Q: What does r²SCAN give for Sr2Rh5Zn12 (space group R-3m)?
A: The energy of formation is -0.34 eV/atom.

Task: estimate the r²SCAN+rVV10 result for rhombohedral Sn3In3Se8 (space group R-3m, no. 166).
Answer: energy of formation -0.47 eV/atom

Q: What does r²SCAN give for tetragonal Al2Ir2MnHf2Mg (space group P-4m2, no. 115)?
A: The energy of formation is -0.70 eV/atom.

Q: What does r²SCAN give for tetragonal Nb2Na2O5Cl2 (space group I4/mmm, no. 139)?
A: The energy of formation is -2.56 eV/atom.

Q: What does r²SCAN give for orthorhombic Al5Co (space group Pmma, no. 51)?
A: The energy of formation is -0.18 eV/atom.

Q: What does r²SCAN+rVV10 give for orthorhombic Y2SrSe3 (space group Immm, no. 71)?
A: The energy of formation is -2.12 eV/atom.

Task: estimate the r²SCAN+rVV10 result for Rb3K4AgBr8 (space group C2/m).
Answer: energy of formation -1.75 eV/atom

Q: What does r²SCAN+U+rVV10 give for trigonal MnPbSrBr6 (space group P-31c, no. 163)?
A: The energy of formation is -1.52 eV/atom.

Task: estimate the r²SCAN result for orthorhombic AlY6Si2 (space group Immm, no. 71).
Answer: energy of formation -0.57 eV/atom

Task: estimate the r²SCAN result for Sr3MgZn3 (space group Cmcm).
Answer: energy of formation -0.18 eV/atom

Task: estimate the r²SCAN+rVV10 result for tetragonal SnCaSr2O (space group P4/mmm, no. 123).
Answer: energy of formation -1.75 eV/atom

Q: What does r²SCAN give for Ba3Rh2Sn2 (space group Pbcm)?
A: The energy of formation is -0.62 eV/atom.

Task: estimate the r²SCAN result for ThCr2Si2-type Ir2HoSi2.
Answer: energy of formation -1.18 eV/atom

Task: estimate the r²SCAN+rVV10 result for monoclinic C10H10N8O6S (space group C2/c, no. 15).
Answer: energy of formation -0.39 eV/atom

Q: What does r²SCAN give for Cr2FeIr8 (space group C2/m)?
A: The energy of formation is -0.16 eV/atom.

Task: estimate the r²SCAN result for tetragonal Au3Na5 (space group I4/mcm, no. 140).
Answer: energy of formation -0.28 eV/atom

Task: estimate the r²SCAN result for Cu8Au2Si (space group C2/m).
Answer: energy of formation -0.03 eV/atom

Task: estimate the r²SCAN+rVV10 result for triclinic C15H10O2 (space group P-1, no. 2).
Answer: energy of formation -0.10 eV/atom

Task: estimate the r²SCAN result for tetragonal Cu2PuSi2 (space group I4/mmm, no. 139).
Answer: energy of formation -0.53 eV/atom

Task: estimate the r²SCAN result for NbCoRu2 (space group P4/mmm).
Answer: energy of formation -0.11 eV/atom

Q: What does r²SCAN give for orthorhombic LaOSe (space group Cmce, no. 64)?
A: The energy of formation is -2.84 eV/atom.

Task: estimate the r²SCAN result for tetragonal Ga2RhNiLa (space group P4/nmm, no. 129).
Answer: energy of formation -0.74 eV/atom

Task: estimate the r²SCAN+U result for monoclinic ordered Na0.5Li0.5FeSi2O6 (space group C2, no. 5).
Answer: energy of formation -2.67 eV/atom

Task: estimate the r²SCAN+rVV10 result for triclinic C8H5BrO4 (space group P-1, no. 2).
Answer: energy of formation -0.44 eV/atom